DFT results

[DFT-PBEsol] Ga₂AlFe₉ (P3̄m1): enthalpy of mixing ΔH_mix from the Pm3̄m end members Fe₃Ga and Fe₃Al = 1.298 meV/atom, ν_VRH = 0.344, longitudinal wave velocity of the polycrystalline aggregate = 5.859 km s⁻¹, transverse sound velocity v_t of the polycrystalline aggregate = 2.858 km s⁻¹, Debye temperature from elastic constants = 421.6 K